Calculated properties

Calculations on hydroxylated tetragonal SrTiO3(001) (SrO termination, reconstructed) with Sr-Sr bridging OH and lattice OH, after adsorbing 6.6 HF per nm² (in-plane supercell area: 1.21 nm2) with r²SCAN+rVV10 (remark: a rebuilt layer, which a real surface needn't reach; from a provisional projection) yield a mean ICOHP of the intact back bonds to Sr before the modification (lifted surface O bonded to 1 H of the added atoms) of -0.95 eV and a mean ICOHP of the intact back bonds to Sr after the modification (lifted surface O bonded to 1 H of the added atoms) of -0.58 eV.